{"formula": "Si(OEt)4 adsorbed on Ru(0001), with a quarter layer of O in hcp hollows (2×2)", "case": "coverage 0.99 per nm², intact", "xc": "r2SCAN+rVV10", "remark": "not checked against measurements", "E_slab+ads − E_slab − E_ads,free [eV]": -1.61}
{"formula": "SF6 adsorbed on hydroxylated anatase TiO2(001), with 4.7 terminal OH per nm²", "case": "coverage 0.78 per nm², intact", "xc": "RPBE-D3//r2SCAN+rVV10", "remark": "not checked against measurements; the real surface's reconstruction is left out", "E_slab+ads − E_slab − E_ads,free [eV]": -0.25}
{"formula": "cyclo[C(CCH2)CHCHCHCH] adsorbate on CsCl-type RuSi(110), Ru/Si-terminated", "xc": "rev-vdW-DF2", "remark": "this method missed its lab check", "chemisorption or physisorption energy (negative if bound) [eV]": -2.60, "energy of formation from CH4(g) and H2(g) [eV]": 7.58}
{"formula": "EtOH adsorbed on amorphous HfO2 with 6.7 OH per nm²", "case": "molecularly adsorbed at 0.84 per nm²", "xc": "HSE06-D3//r2SCAN+rVV10", "remark": "not checked against measurements; one small patch, and a learned potential made the glass", "E_slab+ads − E_slab − E_ads,free [eV]": -1.10}
{"formula": "BCl3 on OH/H-terminated Si(100)-(2×1), one of each per dimer, with the OH groups all on one side of the dimer row", "case": "molecularly adsorbed at 0.85 per nm²", "xc": "r2SCAN+rVV10", "remark": "not checked against measurements; at best metastable, as a reacted form is lower in r2SCAN+rVV10", "E_slab+ads − E_slab − E_ads,free [eV]": -1.06}
{"formula": "pyridine adsorbed on TiN(111), with a full layer of O in the places of the next N, and H on one O in three", "case": "molecularly adsorbed at 1.08 per nm²", "xc": "r2SCAN+rVV10", "remark": "not checked against measurements; an idealized termination", "E_slab+ads − E_slab − E_ads,free [eV]": -0.82}
{"formula": "Si2H6 adsorbed on Si-terminated TiSi(210) (axes b < c < a)", "xc": "RPBE//rev-vdW-DF2", "remark": "the same calculation in rev-vdW-DF2 missed its lab check; an adsorbate has partly split", "chemisorption or physisorption energy (negative if bound) [eV]": -0.85, "energy of formation from SiH4(g) and H2(g) [eV]": -0.73}
{"formula": "SiHMe3 adsorbed on Mo(110), with half a layer of O in threefold hollows (2×1)", "case": "molecularly adsorbed at 0.89 per nm²", "xc": "rev-vdW-DF2", "remark": "not checked against measurements; at best metastable, as a reacted form is lower in r2SCAN+rVV10", "E_slab+ads − E_slab − E_ads,free [eV]": -0.84}